r2SCAN meta-GGA predicts that orthorhombic YMnAl (Amm2) has a heat of formation of -0.36 eV per atom.

r2SCAN meta-GGA gives cubic Ni2GaSi (Fm-3m) (spin-unpolarized) a heat of formation of -0.32 eV per atom.

r2SCAN meta-GGA gives hexagonal BaNbS3 (P63/mmc) a heat of formation of -1.74 eV per atom.

r²SCAN+U gives KPtCrF6 (F-43m) a heat of formation of -2.33 eV per atom.

r2SCAN meta-GGA predicts that orthorhombic YVB4 (Cmmm) has a heat of formation of -0.76 eV per atom.

r²SCAN+U gives LiZnNiF6 (Cmmm) a heat of formation of -2.42 eV per atom.

DFT (PBE) predicts that orthorhombic MoTcFeB2 (Cmmm) has a heat of formation of -0.39 eV per atom.

r²SCAN+rVV10 gives monoclinic CaTi2N2Cl4 (C2/m) a heat of formation of -2.01 eV per atom.

r2SCAN meta-GGA gives monoclinic CoCl2·2H2O (C2/m) a heat of formation of -1.02 eV per atom.

r2SCAN meta-GGA gives Lu4Co4Al3 (Pm) a heat of formation of -0.18 eV per atom.

DFT (PBE) gives orthorhombic CeAgSi2 (Cmcm) a heat of formation of -0.51 eV per atom.

rev-vdW-DF2 predicts that LiSnN (P63mc) has a heat of formation of -0.28 eV per atom.

r2SCAN meta-GGA gives orthorhombic LuPaIr2 (Amm2) a heat of formation of -0.99 eV per atom.

r2SCAN meta-GGA predicts that Al2SiCN2 (Cmc21) has a heat of formation of -1.10 eV per atom.

DFT (PBE) predicts that orthorhombic TiPdAl (Cmcm) has a heat of formation of -0.60 eV per atom.

r²SCAN+U gives trigonal KTlVO4 (P-3m1) (spin-unpolarized) a heat of formation of -1.98 eV per atom.

DFT (PBE) gives tetragonal KAlSe2 (I4/mcm) a heat of formation of -1.12 eV per atom.

r2SCAN meta-GGA gives rhombohedral MnPt3Sb8 (R-3) a heat of formation of -0.41 eV per atom.

r²SCAN+U predicts that Mn2AlO2(PO4) (C2) has a heat of formation of -2.57 eV per atom.

r²SCAN+rVV10 predicts that orthorhombic CrVN2 (Pmm2) has a heat of formation of -1.10 eV per atom.

HSE06 hybrid DFT gives orthorhombic Li2SrGeO4 (Pmn21) a heat of formation of -2.29 eV per atom.

r²SCAN+rVV10 predicts that FeCr2Te4 (C2/m) has a heat of formation of -0.31 eV per atom.

r²SCAN+U predicts that tetragonal Ba4CrO5 (P4/nmm) has a heat of formation of -2.62 eV per atom.

r²SCAN+U gives orthorhombic SrFe2O4 (Cmcm) a heat of formation of -2.08 eV per atom.

r2SCAN meta-GGA gives monoclinic RbGaS3 (P21/c) a heat of formation of -0.96 eV per atom.

DFT (PBE) predicts that TbH3 (Fm-3m) has a heat of formation of -0.54 eV per atom.

r²SCAN0 gives triclinic NaBeCl3 (P-1) a heat of formation of -1.85 eV per atom.

r2SCAN meta-GGA predicts that NbOsSi (Pnma) has a heat of formation of -0.63 eV per atom.

r²SCAN+rVV10 gives tetragonal La10Te9 (P4/m) a heat of formation of -1.70 eV per atom.

r²SCAN+rVV10 gives alpha-KHF2 (I4/mcm) a heat of formation of -2.46 eV per atom. Experiment gives KHF2 (I4/mcm) a formation enthalpy of -927.7 kJ/mol, or -2.404 eV/atom (298.15 K).

r²SCAN+rVV10 gives cubic Rb2NiF6 (Fm-3m) a heat of formation of -2.53 eV per atom.

r2SCAN meta-GGA gives triclinic NaSi2BO6 (P-1) a heat of formation of -2.66 eV per atom.